At the r2SCAN level, Sr<sub>2</sub>PdPt<sub>3</sub>Sb<sub>4</sub> in P-4m2 shows an electronic density of states near the Fermi level (within about 0.4 eV) of 0.456 states/eV per atom.
At the PBEsol level, YScAuAg(110) surface in P4mm (7.3 Å thin film) shows a work function Φ of 3.41 eV.
According to r2SCAN, Hf substituting for Cu in BaCu2O2 in I41/amd (1 in 12) (remark: doubtful) has a total spin moment m<sub>s</sub> of the cell of 0.408 μ_B and a maximum spin magnetic moment on a single atom of 0.100 μ_B.
At the r2SCAN level, Cu<sub>Rh</sub> in L12 TiRh<sub>3</sub> (x_Cu = 16.7%) shows an electronic density of states near the Fermi level (within about 0.4 eV) of 0.793 states/eV per atom.
At the LDA level, Co<sub>Fe</sub> in a sheet of Fe<sub>2</sub>NiTe<sub>2</sub> (1 of 8 replaced) shows an electronic density of states near the Fermi level (within about 0.4 eV) of 0.873 states/eV per atom, a DOS spin polarization near E<sub>F</sub> of -27.97 %, a total spin moment m<sub>s</sub> of the cell of 17.83 μ_B and a maximum spin magnetic moment on a single atom of 2.420 μ_B.
According to revTPSS, Nb3WPt2Al6 in R3m has a calculated band-gap energy of 0.00 eV.
At the r2SCAN level, Ge<sub>C</sub> (site 3 of 8) in WSiC<sub>2</sub> in R3m (x_Ge = 3.12%) (remark: doubtful: the cells may differ in a second way, such as a distortion that only some of them made, so their differences needn't come from the stated change) shows an electronic density of states near the Fermi level (within about 0.4 eV) of 0.254 states/eV per atom.
According to r2SCAN, CoPt<sub>3</sub>Ni<sub>2</sub>(100) surface in C2/m (6.5 Å thin film) has a work function Φ of 4.95 eV.
According to PBEsol, CaIrSn(10-10) surface in P-62m (6.2 Å thin film) has a surface energy per unit area of 1.17 J m-2.
According to HSE06, Ni<sub>Pt</sub> in VWRhPt in Pmmm (1 of 8 replaced) has an electronic density of states near the Fermi level (within about 0.4 eV) of 0.421 states/eV per atom.
At the r2SCAN+SOC level, the (100) surface of Sr8Ag in I4/mmm (13.7 Å film) shows an electronic density of states near the Fermi level (within about 0.2 eV) of 1.278 states/eV per atom.
According to PBEsol, a (110) film of Mn2FeGe (about 8 Å thick, with V for the outermost Mn) has a net magnetization of 0.58 μB per atom.